DFT results

1. ZnGa2Te4(100) covered by PrMg(100): r²SCAN+rVV10 (remark: this method failed a lab check: work of separation) work of separation 2.29 J m-2
2. β-silicon nitride-type Si3N4(10−10)/Cd(0001) interface: r²SCAN+rVV10 with HSE06 band edges n-type Schottky barrier height 3.94 eV